Q: What does rev-vdW-DF2 give for CH3CH2CH2(ads) → CH3CH2CH(ads) + H(ads) on hexagonal MoSi2(10-11) (Si termination) (remark: this method missed its lab check)?
A: The forward activation barrier from the adsorbed reactant is 0.76 eV.

Task: estimate the HSE06-D3(BJ)//r²SCAN+rVV10 result for the reaction O-H* + W(NtBu)2(NMe2)2 → O-W(NtBu)2(NMe2)* + HNMe2 (first ligand exchange) on hydroxylated α-Al2O3(0001), with 15.3 bridging OH per nm² (1.37 nm² cell) (remark: not checked against measurements; includes a rearrangement after desorption; other bonds change too).
Answer: energy cost of desorbing the gaseous product from the surface -0.90 eV

Task: estimate the r²SCAN+rVV10 result for the etch step *AlF2 + HF(g) → *AlF2-F + H (on 1 N) (HF splitting its H-F bond) on AlN(0001), with three F for every four top Al atoms (1.00 nm² surface cell) (remark: the polar slab has an unscreened field).
Answer: zero-point energy correction to the barrier relative to the adsorbed reactant -0.07 eV, ZPE correction to ETS (referenced to the separated reactants) 0.02 eV and ΔE_ZPE of adsorption into the pre-reaction state 0.09 eV

Task: estimate the HSE06 on r²SCAN geometries result for an In atom (neighbours O at 2.11, 2.14, 2.15, 2.15, 2.18 and 2.34 Å; nearest metal Ga at 3.07 Å; 4.5 Å from the defect) at interstitial H (charge 0; as H on metal; nearest metals Zn at 1.7 Å, In at 2.1 Å, In at 2.7 Å, In at 3.1 Å and Ga at 3.3 Å) in InGaZnO4 with an amorphous structure (remark: a learned potential made the glass; the structure isn't a minimum in HSE06; this method's Ga and In couplings were 30 to 70% too small in two measured radicals; the isotropic part lacks core polarization; this form is never the stable one in HSE06).
Answer: isotropic part of the ¹¹⁵In hyperfine tensor -51.1 MHz, smallest-magnitude principal value of the ¹¹⁵In hyperfine tensor -41.0 MHz, ¹¹⁵In hyperfine interaction along the principal axis of second-strongest coupling -56.0 MHz and ¹¹⁵In A-tensor principal value (largest by absolute value) -56.2 MHz

Task: estimate the ωB97M-V/SMD//B3LYP-D4 result for H3PO4-mediated Si–O bond hydrolysis in Si(OSiH3)2Cl–OSiH3 (SiO2 cluster model) in water (associative pathway, 3 additional explicit waters, etchant concentration 1 mol/L) (remark: this method missed its lab check; the change with temperature is unreliable).
Answer: maximum Gibbs energy rise from the reactants or any minimum to a later transition state at 80 °C 96.0 kJ mol⁻¹, log10 of the Eyring rate constant per bond (s⁻¹) at 80 °C and 1 M etchant -1.3, maximum Gibbs energy rise from the reactants or any minimum to a later transition state at 160 °C 115.2 kJ mol⁻¹ and log10 of the Eyring rate constant per bond (s⁻¹) at 160 °C and 1 M etchant -0.9

Q: What does r²SCAN-D4//ωB97X-D3(BJ) give for e + ReS → Re+ + S- + e (ion-pair production, gas phase) (remark: not checked against measurements; a ground state's spin is unsure)?
A: The thermochemical threshold Eth(0 K) is 9.75 eV.

Q: What does r²SCAN+rVV10 give for Gd,Ce-codoped m-Hf0.5Zr0.5O2 (P21/c), 6.25% Gd and 3.12% Ce per cation site, compensating V_O on 1.56% of O sites (zero pressure, one Zr15Hf14Gd2CeO63 SQS) (remark: not checked against measurements)?
A: The orientationally averaged ε∞ is 4.73.

Task: estimate the HSE06 on r²SCAN geometries result for a Ga atom (bonded to 5 O; 3.87 Å from the defect) at an O vacancy (charge +2; the missing O was bonded to 3 In and 1 Zn; nearest metals In at 2.3 Å, In at 2.4 Å, In at 2.4 Å, Zn at 2.7 Å and Ga at 3.6 Å) in amorphous In-Ga-Zn oxide (In:Ga:Zn = 4:1:1) (remark: such values missed their lab check; a learned potential made the glass; includes a lasting rearrangement of the glass).
Answer: C_Q (e²qQ/h) of ⁷¹Ga -12.2 MHz

Task: estimate the PBEsol ΔSCF on r²SCAN+rVV10 geometries result for a C atom (in C2H5S; bonded to 3 H and C) of the adsorbed product of the step EtSH → SEt* + H* (EtSH dissociates at a bond to H) on clean Cu(111) surface (adsorbed at an areal density of 1.14/nm²) (remark: not checked against measurements; the product may have lower forms).
Answer: core-level C 1s binding-energy shift (relative to C bonded to 3 H and C in gaseous EtSH, after adding the adsorbate-free surface's work function) -1.46 eV

Task: estimate the rev-vdW-DF2 result for SiF2I adsorbed on Ni-terminated δ-Ni2Si(100) (axes b < a < c) (remark: a bond is so stretched that an adsorbate may be little more than its pieces).
Answer: net Bader charge of the adsorbate 0.05 e, change in work function due to adsorption of one adsorbate per 1.05 nm² 0.31 eV and highest harmonic vibrational frequency of the adsorbate 858 cm-1

Q: What does RPBE//rev-vdW-DF2 give for the transfer of a single chlorine atom from adsorbed Al(CH3CH(CH2)CH3)Cl2 to the aluminum-terminated Al3Ti(110) surface leaving adsorbed Al(CH3CH(CH2)CH3)Cl?
A: The forward activation barrier from the adsorbed reactant is 0.17 eV and the energy of the activated complex relative to the reactant in the gas phase is -0.59 eV.

Q: What does rev-vdW-DF2//r²SCAN+rVV10 give for the reaction Hf(NMe2)4 → Hf(NMe2)3* + NMe2* (Hf(NMe2)4 = tetrakis(dimethylamido)hafnium) at a full inhibitor layer of pyridine (bound by pyridine → C5H4N* + ½ H2; 4.6 per nm²) on clean Mo(110) surface (1.54 nm² supercell) (remark: not checked against measurements; a higher saddle may lie on the way)?
A: The ETS relative to the separated reactants is 3.26 eV, the activation energy from the adsorbed state is 3.85 eV and the change in transition-state energy on inhibition, inhibited minus uninhibited, most favourable site on each surface is 6.00 eV.